At the HSE06 level, vanadium incorporated on the tantalum sublattice (site 1 of 2) in As1 Nb1 P1 Ta1 [Pc] (on 1 of 8 sublattice sites) shows a calculated electronic gap between occupied and empty levels of 0.000 eV.
According to PBEsol, Zr5MnSb3 [P63/mcm] has a DOS near EF (about ±0.4 eV) of 0.781 states/eV per atom, a spin polarization near the Fermi level of -0.64 % and a largest single-site spin moment (m_max) of 1.676 μB.
At the BEEF-vdW level, Al1 B1 In1 Sb3 [Cm] shows a calculated electronic band gap of 0.0 eV.
According to r2SCAN, BaPtZn [P63/mmc] has a lattice parameter a of 4.427 Å and a lattice constant c of 18.44 Å.
According to r2SCAN, Cd_{Mn} (next to 4 Nb and 4 Ti) in Mn4 Nb1 Ti3 [Pmmm] (dopant: Cd, 12.5%) (remark: doubtful) has a net μ_spin per cell of 3.351 μB.
At the HISS level, Pt2NiAl3 [R3m] shows a DOS near EF (about ±0.4 eV) of 0.331 states/eV per atom.
According to LDA, MoNi3 [P63/mmc] has a calculated electronic band gap of 0.0 eV.
At the r2SCAN+D3(BJ) level, Tl_{Cd} (site 5 of 5) in Cd5 S8 Te2 Zn5 [P1] (on 1 of 10 sublattice sites) (remark: doubtful: it includes the strain energy of another functional's geometry) shows a substitution energy E_sub of 1.8 eV.
According to r2SCAN, the (001) facet of Ir1 Ni1 Si1 [P4/nmm] (11.9 Å thick) has a workfunction of 5.2 eV.
According to PBEsol, the (010) surface of Cd2ZnWO6 [P21/c] (8.2 Å film) has a surface energy γ of 0.9 J m⁻².
According to r2SCAN, the (11-20) facet of hR6-calcium disilicide (7.7 Å thick) (remark: doubtful) has a workfunction of 3.6 eV.
At the LDA level, a (100) film of Pt2ZnGa2 (about 14 Å thick (on the ordered crystal's own axes)) shows a workfunction of 5.0 eV.
According to r2SCAN, Fe_{Pt} in Hf6 Pt1 Sn1 [Pm-3] (on 1 of 4 sublattice sites) (remark: doubtful) has a DOS near EF (about ±0.4 eV) of 0.955 states/eV per atom, a net μ_spin per cell of 0.618 μB and a largest single-site spin moment (m_max) of 2.872 μB.
According to HSE12s, the (110) facet of Ir1 Nb1 Ti1 V1 [F-43m] (13.1 Å thick) (remark: doubtful: it includes the strain energy of another functional's geometry) has a surface energy γ of 2.6 J m⁻².
According to r2SCAN, the (100) facet of Ge2 La1 Rh1 Zn1 [I-4m2] (8.3 Å thick) has a workfunction of 3.6 eV.
According to HSE06, the (100) facet of Co3 Fe2 Ni2 [C2/m] (7.7 Å thick) (remark: doubtful) has a workfunction of 3.8 eV.